With r2SCAN with HSE06 band edges, we obtain for a missing O atom in Hf3O3N2 (Cm, #8) (Wyckoff 2a (0.91, 0, 0.82), at the chemical potential limit that most favors the defect) a defect formation energy of the +2 charge state for EF at the valence band edge of -2.48 eV, a defect formation energy of the +1 charge state for EF at the valence band edge of -0.45 eV, a defect formation energy of the 0 charge state for EF at the valence band edge of 2.14 eV, a defect formation energy of the -1 charge state for EF at the valence band edge of 6.03 eV and a defect formation energy of the -2 charge state for EF at the valence band edge of 10.21 eV.
With r2SCAN with HSE06 band edges, we obtain for interstitial H in o-MgB12C2 (at the chemical potential limit most favorable to the defect) a defect formation energy of the +1 charge state for EF at the valence band edge of 0.53 eV, a defect formation energy of the 0 charge state for EF at the valence band edge of 2.09 eV and a defect formation energy of the -1 charge state for EF at the valence band edge of 4.76 eV.
Calculations on a substitutional Ce impurity at the Ca site in ordered Ba0.5Ca0.5O (Pnma, #62) (at the chemical potential limit most favorable to the defect) with r2SCAN with HSE06 band edges (remark: further charges may be stable) yield a defect formation energy of the 0 charge state for EF at the valence band edge of 0.56 eV.
Calculations on interstitial Cu in LiAuF4 (lithium tetrafluoroaurate) (C2/c, #15) (at the chemical potential limit most favorable to the defect) with r2SCAN with HSE06 band edges yield a defect formation energy of the +1 charge state for EF at the valence band edge of -0.17 eV.
Calculations on a substitutional Nb impurity at the Zr site in wurtsalt ZrZnN2 (equilibrated with the crystal's decomposition phases) with r2SCAN with HSE06 band edges (remark: further charges may be stable) yield a defect formation energy of the +1 charge state for EF at the valence band edge of -1.18 eV, a defect formation energy of the 0 charge state for EF at the valence band edge of 1.20 eV and a defect formation energy of the -1 charge state for EF at the valence band edge of 3.89 eV.
With r2SCAN+rVV10 with HSE06 band edges, we obtain for a substitutional Mn impurity at the Zn site in ordered Cd0.75Zn0.25Se (P-43m, #215) (at the chemical potential limit most favorable to the defect) a defect formation energy of the +2 charge state for EF at the valence band edge of 0.68 eV, a defect formation energy of the +1 charge state for EF at the valence band edge of 0.09 eV and a defect formation energy of the 0 charge state for EF at the valence band edge of 0.04 eV.
With r2SCAN with HSE06 band edges, we obtain for a substitutional Cl impurity at the O site in stibiocolumbite (NbSbO4) (Wyckoff 4a (0.08, 0.7, 0.44), at the chemical potential limit that most favors the defect) (remark: further charges may be stable) a defect formation energy of the +1 charge state for EF at the valence band edge of -1.00 eV.
With r2SCAN with HSE06 band edges, we obtain for a substitutional La impurity at the Ba site in Zr2Ba3O7 (I4/mmm, #139) (Wyckoff 4e, fractional coordinates (0, 0, 0.19), defect formation energy minimized over allowed chemical potentials) (remark: further charges may be stable) a defect formation energy of the +1 charge state for EF at the valence band edge of -3.46 eV.
With r2SCAN+rVV10 with HSE06 band edges, we obtain for interstitial H in Sc2CF2 (P-3m1, #164) (at the chemical potential limit most favorable to the defect) (remark: further charges may be stable) a defect formation energy of the +1 charge state for EF at the valence band edge of -0.02 eV.
With r2SCAN with HSE06 band edges, we obtain for a substitutional C impurity at the Zr site in m-zirconium(IV) oxide (at the chemical potential limit most favorable to the defect) (remark: further charges may be stable) a defect formation energy of the -2 charge state for EF at the valence band edge of 10.57 eV, a defect formation energy of the -3 charge state for EF at the valence band edge of 15.23 eV and a defect formation energy of the -4 charge state for EF at the valence band edge of 20.80 eV.
With r2SCAN+rVV10 with HSE06 band edges, we obtain for Ga vacancy in GaAlSb2 (P-4m2) (in the growth that favours it most) a defect formation energy of the +1 charge state for EF at the valence band edge of 2.37 eV, a defect formation energy of the -1 charge state for EF at the valence band edge of 2.87 eV, a defect formation energy of the -2 charge state for EF at the valence band edge of 3.21 eV and a defect formation energy of the -3 charge state for EF at the valence band edge of 3.86 eV.
Calculations on a substitutional N impurity at the O site in ordered Hf0.875Ti0.125O2 (P1, #1) (Wyckoff 1a (0.88, 0.13, 0.76), at the chemical potential limit that most favors the defect) with r2SCAN with HSE06 band edges yield a defect formation energy of the +2 charge state for EF at the valence band edge of 0.03 eV, a defect formation energy of the 0 charge state for EF at the valence band edge of 3.08 eV and a defect formation energy of the -1 charge state for EF at the valence band edge of 4.54 eV.
Calculations on a substitutional Sc impurity at the Hf site in HfAg3F7 (Cm, #8) (at the chemical potential limit most favorable to the defect) with r2SCAN with HSE06 band edges (remark: further charges may be stable; Its formation energy is below zero at every Fermi level, so either the crystal takes up this defect in bulk, or a competing phase that would limit it isn't listed) yield a defect formation energy of the 0 charge state for EF at the valence band edge of -0.22 eV and a defect formation energy of the -1 charge state for EF at the valence band edge of 1.85 eV.
With r2SCAN with HSE06 band edges, we obtain for N on O's site in SrCa3O4 (Pm-3m) (site 1b at 0.5 0.5 0.5, in the growth that favours it most) a defect formation energy of the +1 charge state for EF at the valence band edge of 0.23 eV.
Calculations on a substitutional Nb impurity at the Zr site in ZrMgN2 (R-3m, #166) (at the chemical potential limit most favorable to the defect) with r2SCAN with HSE06 band edges yield a defect formation energy of the +1 charge state for EF at the valence band edge of -1.48 eV and a defect formation energy of the 0 charge state for EF at the valence band edge of 0.56 eV.
With r2SCAN with HSE06 band edges, we obtain for C on N's site in AlN (F-43m) (in the growth that favours it most) a defect formation energy of the +3 charge state for EF at the valence band edge of 0.97 eV.
Calculations on a N self-interstitial in Al7YN8 (Cm, #8) (at the chemical potential limit most favorable to the defect) with r2SCAN with HSE06 band edges yield a defect formation energy of the +3 charge state for EF at the valence band edge of 1.09 eV and a defect formation energy of the +2 charge state for EF at the valence band edge of 1.11 eV.
Calculations on a substitutional W impurity at the Sb site in 6H-perovskite MgBa3Sb2O9 (at the chemical potential limit most favorable to the defect) with r2SCAN with HSE06 band edges yield a defect formation energy of the +1 charge state for EF at the valence band edge of -2.57 eV, a defect formation energy of the 0 charge state for EF at the valence band edge of 1.52 eV and a defect formation energy of the -1 charge state for EF at the valence band edge of 5.84 eV.
Calculations on a substitutional K impurity at the Ba site in BaZnF4 (barium zinc fluoride) (Cmc2_1, #36) (at the chemical potential limit most favorable to the defect) with r2SCAN with HSE06 band edges (remark: further charges may be stable) yield a defect formation energy of the 0 charge state for EF at the valence band edge of 0.58 eV.
Calculations on a substitutional La impurity at the Ba site in SrBa2O3 (Immm, #71) (at the chemical potential limit most favorable to the defect) with r2SCAN with HSE06 band edges (remark: further charges may be stable) yield a defect formation energy of the +1 charge state for EF at the valence band edge of -3.28 eV and a defect formation energy of the 0 charge state for EF at the valence band edge of 0.26 eV.
Calculations on a substitutional vanadium impurity at the Zr site in ZrBaN2 (P4/nmm, #129) (at the chemical potential limit most favorable to the defect) with r2SCAN with HSE06 band edges (remark: further charges may be stable) yield a defect formation energy of the +1 charge state for EF at the valence band edge of -0.42 eV and a defect formation energy of the 0 charge state for EF at the valence band edge of 1.12 eV.
Calculations on S on N's site in Ba3NF3 (P21/m) (in equilibrium with the phases into which the crystal would decompose) with r2SCAN with HSE06 band edges (remark: further charges may be stable) yield a defect formation energy of the +1 charge state for EF at the valence band edge of -0.80 eV and a defect formation energy of the 0 charge state for EF at the valence band edge of 1.47 eV.
Calculations on Al on Sn's site in Ca2Al2Sn2O9 (Pbcn) (in the growth that favours it most) with r2SCAN with HSE06 band edges yield a defect formation energy of the 0 charge state for EF at the valence band edge of 2.13 eV.
With r2SCAN with HSE06 band edges, we obtain for a Ba self-interstitial in Hf2Ba3O7 (I4/mmm, #139) (at the chemical potential limit most favorable to the defect) a defect formation energy of the +2 charge state for EF at the valence band edge of -3.65 eV.
Calculations on La vacancy in orthorhombic LaYO3 (Pnma) (in the growth that favours it most) with r2SCAN with HSE06 band edges yield a defect formation energy of the +1 charge state for EF at the valence band edge of 3.16 eV, a defect formation energy of the -1 charge state for EF at the valence band edge of 5.60 eV and a defect formation energy of the -3 charge state for EF at the valence band edge of 8.44 eV.
Calculations on Nb on Mo's site in RbSmMo2O8 (Pbcn) (in the growth that favours it most) with r2SCAN with HSE06 band edges (remark: further charges may be stable) yield a defect formation energy of the 0 charge state for EF at the valence band edge of 2.39 eV and a defect formation energy of the -1 charge state for EF at the valence band edge of 3.83 eV.
With r2SCAN with HSE06 band edges, we obtain for Si on V's site in epsilon-Ag2V4O11 (C2/m) (site 4i at 0.37 0 0.58, in equilibrium with the phases into which the crystal would decompose) a defect formation energy of the -1 charge state for EF at the valence band edge of 3.41 eV.
With r2SCAN with HSE06 band edges, we obtain for La on Ba's site in dolomite-type BaTi(BO3)2 (R-3) (in the growth that favours it most) (remark: further charges may be stable; The perfect crystal gains by a distortion that a defect or a carrier set off in another calculation, so it is probably unstable at 0 K, and these numbers are for the undistorted form) a defect formation energy of the +1 charge state for EF at the valence band edge of -2.82 eV and a defect formation energy of the 0 charge state for EF at the valence band edge of 0.54 eV.
With r2SCAN with HSE06 band edges, we obtain for a Ta self-interstitial in TaBi3O7 (P-1, #2) (at the chemical potential limit most favorable to the defect) (remark: further charges may be stable) a defect formation energy of the +4 charge state for EF at the valence band edge of -3.57 eV, a defect formation energy of the +3 charge state for EF at the valence band edge of -1.44 eV and a defect formation energy of the +2 charge state for EF at the valence band edge of 1.64 eV.
Calculations on Cl on O's site in In2Ge2O7 (Fd-3m) (site 48f at 0.42 0.12 0.12, in the growth that favours it most) with r2SCAN with HSE06 band edges (remark: further charges may be stable) yield a defect formation energy of the +1 charge state for EF at the valence band edge of -0.07 eV.
Calculations on a substitutional S impurity at the N site in C9H7AgN2 (P2_1, #4) (Wyckoff 2a, (x, y, z) = (0.02, 0.51, 0.29), μi fixed by the compound's decomposition products) with r2SCAN+rVV10 with HSE06 band edges yield a defect formation energy of the +1 charge state for EF at the valence band edge of 0.28 eV.
With r2SCAN with HSE06 band edges, we obtain for a substitutional Ti impurity at the Ta site in M-Ta3LiO8 (8f (0.24, 0.09, 0.75), growth conditions giving the lowest defect formation energy) a defect formation energy of the +3 charge state for EF at the valence band edge of -1.04 eV, a defect formation energy of the +2 charge state for EF at the valence band edge of -0.29 eV and a defect formation energy of the +1 charge state for EF at the valence band edge of 0.57 eV.